Computed values

We ran r²SCAN on Al2B4N3P3 [C222] (-1.5% uniaxial strain along [100]) and found that its strain energy per atom is 2.615 meV/atom and its tension-positive uniaxial stress is -5.276 GPa.
We ran r²SCAN on ScCu2GaO4 [P-3m1] (+2.25% biaxial strain in the (0001) plane) and found that its strain energy per atom is 9.019 meV/atom and its direction-averaged in-plane stress σip (positive for tension) is 5.405 GPa.